compound, system, functional, mixing energy relative to isostructural GaSe and GaS sheets [meV atom⁻¹]
Ga3SeS2, sheet, DFT (LDA), 2.756